We ran r2SCAN+rVV10 on rescaled rev-vdW-DF2 geometries on a layer of atomic N on the Ru(10-11) surface (10.6 N atoms/nm²) (remark: the same calculation in rev-vdW-DF2 missed its lab check on pure metals; metastable, as a structure with two adatoms bonded lies lower) and found that its mean adsorption energy per N atom (N taken from gaseous NH3 minus 3/2 H2, negative if exothermic) is 0.46 eV.
We ran rev-vdW-DF2 on an N-atom adlayer on Al₃Ti(110) (Al-terminated) (10.0 N/nm²) (remark: this method missed its lab check on pure metals; the layer reconstructs the surface, and other reconstructions may be lower; metastable, as a structure with a displaced host atom lies over 1 eV lower) and found that its mean adsorption energy per N atom (N taken from gaseous NH3 minus 3/2 H2, negative if exothermic) is -0.40 eV.